Q: What does DFT-r2SCAN give for triclinic GeIr2O5 (No. 2)?
A: The heat of formation is -1.13 eV per atom.

Q: What does DFT-r2SCAN give for tetragonal NiFeBaP2 (No. 119)?
A: The heat of formation is -0.87 eV per atom.

Q: What does r2SCANh give for triclinic Al5Ga3O12 (No. 2)?
A: The heat of formation is -2.86 eV per atom.

Q: What does DFT-r2SCAN give for AuGaZrO4 (P4/nmm)?
A: The heat of formation is -2.12 eV per atom.